Computed values

When Sn2Zn2GeO8 (C2) is calculated with r2SCAN+D3(BJ)-ATM, the ⟨ε∞⟩ is 3.896 and the long-wavelength refractive index n∞ averaged over polarisation directions is 1.974.
When SrYAl4 (F-43m) (+1% biaxial strain in the (110) plane, other dimensions held) is calculated with PBEsol, the electronic density of states near the Fermi level (within about 0.2 eV) is 0.579 states/eV per atom, the strain energy Es is 2.157 meV atom⁻¹ and the mean in-plane stress σ∥ (positive = tensile) is 1.563 GPa.
When YNaSeTe (R3m) is calculated with PBEsol, the incompressibility is 36 GPa.
When RuFe2Mn (I4/mmm) is calculated with r2SCAN, the electronic density of states near the Fermi level (within about 0.2 eV) is 1.462 states/eV per atom, the avg. Fermi velocity vF is 3.408 10⁵ m/s, the G_VRH is 154.6 GPa, the aggregate Young's modulus Y (VRH) is 398.8 GPa, the elastic stiffness c11 is 428.2 GPa and the elastic stiffness c12 is 266.6 GPa.
We ran r2SCAN on InZnTi4N2 (P-6m2) (-1% uniaxial strain along [1-100]) and found that its min. optical phonon freq. at Γ (imag. as negative) is 78.46 cm-1.
We ran HSE06 on TiK2H5 (P4/mmm) (on the lattice of K2CrH5) and found that its electronic density of states near the Fermi level (within about 0.4 eV) is 0.239 states/eV per atom.
When pyrite-type platinum diantimonide (-0.75% biaxial strain in the (001) plane) is calculated with PBEsol, the min. optical phonon freq. at Γ (imag. as negative) is 74.13 cm-1.
We ran r2SCAN+D3(BJ)-ATM on SnCdSiO5 (C2/c) (at 4 GPa) and found that its calculated min. direct gap is 3.351 eV.